Task: estimate the binary-encounter-Bethe (BEB) theory on Hartree-Fock orbitals with an ωB97M-V threshold result for gaseous Ni(PH3) (name: (phosphine)nickel) (remark: not checked against measurements; its ionization threshold is unsure; Hartree-Fock's electronic state may differ from DFT's).
Answer: total electron-impact ionization cross section Q_ion(8 eV) 0.244 Å², total electron-impact ionization cross section Q_ion(10 eV) 0.568 Å², total electron-impact ionization cross section Q_ion(12 eV) 1.06 Å², total electron-impact ionization cross section Q_ion(15 eV) 1.97 Å², total electron-impact ionization cross section Q_ion(20 eV) 3.77 Å² and total electron-impact ionization cross section Q_ion(30 eV) 6.18 Å²

Q: What does HSE06 give for P at the O position (P_{O}) in MgO (charge +2, spin 1/2, about C2 symmetry, nucleus: O with 6 Mg at 1.94 to 2.14 Å, 3.15 Å from the atom with the most spin, mean of 2 alike) (remark: this charge is never the stable one)?
A: The isotropic hyperfine interaction with the oxygen-17 nucleus is 1.58 MHz, the anisotropic ¹⁷O hyperfine coupling constant b (A∥ = a + 2b) is 0.07 MHz, the quadrupolar coupling constant χ of oxygen-17 is 1.14 MHz, the EFG asymmetry parameter η is 0.48, the local spin population from Voronoi analysis is -0.002 electrons and the p contribution to the site's PAW-sphere spin magnetisation is -0.001 electrons.

Q: What does B2GP-PLYP-D3(BJ)//ωB97X-D3(BJ) give for the gas-phase dipolar dissociation e⁻ + Ga(AsH3) → AsH3⁺ + Ga⁻ + e⁻ (remark: not checked against measurements; an atom's spin-orbit lowering may be too small)?
A: The thermodynamic threshold energy at 0 K is 9.69 eV.

Task: estimate the scalar-relativistic r2SCAN result for an isolated pair of neutral Mo and Sb atoms (lowest electronic state found, spin-unrestricted).
Answer: number of unpaired electrons (nα − nβ) at r = 0.8 Å 1, number of unpaired electrons (nα − nβ) at r = 0.9 Å 1, number of unpaired electrons (nα − nβ) at r = 1 Å 1, number of unpaired electrons (nα − nβ) at r = 1.1 Å 1, number of unpaired electrons (nα − nβ) at r = 1.2 Å 1 and number of unpaired electrons (nα − nβ) at r = 1.3 Å 1